Task: estimate the DFT (r2SCAN) result for GaAlSb2 (Pmc21).
Answer: density 4.844 g/cm³, mean distance to the nearest neighbour 2.658 Å, lattice constant a 4.343 Å, lattice constant b 7.508 Å, lattice constant c 7.154 Å and mean distance from the Sb site to its 4 nearest neighbours 2.666 Å